| Crystal | Case | Method | Remark | Result |
|---|---|---|---|---|
| gaseous tin tetrafluoride (SnF4) | Sn atom (bonded to 4 F), isolated molecule | r2SCAN ΔSCF on r2SCAN+rVV10 geometries | its calibration, in a metal, may not carry over | Sn 3d5/2 XPS binding energy on the vacuum scale with single-line experimental calibration 496.12 eV |
| gas-phase dissociation ZrMeF → ZrF + CH3 | - | B2GP-PLYP-D3(BJ)//ωB97X-D3(BJ) | not checked against measurements; a ground state's spin is unsure; spin-contaminated | bond cleavage energy at 0 K 2.92 eV |
| Zr-O bond breaking by F⁻(aq) in ZrO2 modeled as a Zr(OH)3-OZr(OH)3 cluster | 3 additional explicit water molecules, 1 M etchant, alternative to the lowest pathway found, incoming group binds to the metal first | ωB97M-V/C-PCM//B3LYP-D4 | this method missed its lab check; the metal has fewer neighbors than in many solids, so may react far more easily than its film; the metal may hold too few waters; ωB97M-V's barriers on metals are below measured ones; forms with a further bridge, which can be much lower, were left out | ΔG‡(25 °C, largest rise from reactants or any earlier minimum) 62.2 kJ mol⁻¹ |
| wurtzite AlN doped with B (8.33% of all cation sites), with the dopants restricted to alternating c-planes | σ = 0, Al44B4N48 supercell, monodomain | DFT (r2SCAN) | the same calculation in r2SCAN+rVV10 missed its lab check | d33 4.6 pm/V; d31 -1.8 pm/V; d15 -1.3 pm/V; d33,f piezo coefficient of a clamped thin film (c-axis direction) 3.55 pm/V |
| amorphous Al2O3 surface with an OH density of 7.2 nm⁻² | reaction C3H9Si* + H2 → C3H10Si + H* at a full inhibitor layer of chlorotrimethylsilane (bound by SiMe3Cl + H* → SiC3H9* + HCl; 2.7 per nm²), 1.11 nm² of surface per supercell | ωB97M-V//r2SCAN+rVV10 | r2SCAN+rVV10 missed its lab check on layers' densities and losses; one patch of a glass that a learned potential made; the slab has a lower form | E_TS − E_IS, with the adsorbed state as initial state (IS) 2.39 eV; apparent activation energy relative to the separated reactants 2.32 eV; reaction energy from the separated reactants to the adsorbed products 1.05 eV; ΔE_rxn (separated reactants → separated products) 1.50 eV; byproduct desorption energy, E_des 0.44 eV |
| amorphous HfO2 with 6.7 OH per nm² | reaction Hf(NMe2)4 → HfC8H24N4(H)* (in which the surface's O-H bond parts, with what it took from the surface in brackets; Hf(NMe2)4 = tetrakis(dimethylamido)hafnium) at a full inhibitor layer of hexanethiol (bound by HexSH + OH* → C6H13S* + H2O; 4.2 per nm²), less one molecule per cell,, 1.19 nm² cell, gas at 10 Pa | transition-state theory on HSE06-D3(BJ)//r2SCAN+rVV10 | not checked against measurements; from a constrained structure, not a true saddle; one patch of a glass that a learned potential made; the product can fall back, so it assumes a further step that takes 1 s; the reference layer relaxed to a lower form; the top may be a constrained point on the way into the layer; with estimated vibrations | log10(net TOF / s⁻¹) at 150 °C, without competing reactions -10.2; log10(net TOF / s⁻¹) at 250 °C, without competing reactions -12.2; log10(net TOF / s⁻¹) at 350 °C, without competing reactions -13.6 |
| strained Si0.75Ge0.25(001)-(2×1):Cl, lattice-matched in plane to Si (strain −1.0%) | reaction H2(g) + Cl* → H* + HCl(g) (exchange with a surface group; the two bonds swap partners) at a surface Si atom, slab model with a 2.36 nm² lateral cell | RPBE//r2SCAN+rVV10 | not checked against measurements; one random arrangement of the alloy | surface reaction barrier from the adsorbed reactant, E_act 2.32 eV; TS energy vs. separated reactants 2.33 eV; reverse barrier from the adsorbed products 1.82 eV |
| gas-phase reaction Ge(OiPr)4 → Ge(OH)(OiPr)3 + propene | - | transition-state theory on r2SCAN-D4//PBE0-D3(BJ) | not checked against measurements | log10 of the first-order rate coefficient at the high-pressure limit, in s⁻¹, at 200 °C -10.7; log10 of the first-order rate coefficient at the high-pressure limit, in s⁻¹, at 300 °C -6.3; log10 of the first-order rate coefficient at the high-pressure limit, in s⁻¹, at 400 °C -3.2 |